KBaCd3As3 (space group P4/nmm) by r²SCAN -> enthalpy of formation -0.67 eV atom⁻¹
TlCaBr3 (space group Cmcm) by PBE -> enthalpy of formation -1.60 eV atom⁻¹
MgZn2MnTe4 (space group I-42m) by r2SCAN+rVV10 -> enthalpy of formation -0.64 eV atom⁻¹
LiMn2P2 (space group I4/mmm) by PBEsol -> enthalpy of formation -0.59 eV atom⁻¹
CsFeTe2 (space group C2/m) by r2SCAN+rVV10 -> enthalpy of formation -0.67 eV atom⁻¹
Zn2P2Se6 (space group R-3) by r2SCAN+D4 -> enthalpy of formation -0.39 eV atom⁻¹
KCuThS3 (space group Cmcm) by r2SCAN+rVV10 -> enthalpy of formation -1.69 eV atom⁻¹
Rb3Nd2Ag3O6 (space group R-3) by r²SCAN -> enthalpy of formation -1.78 eV atom⁻¹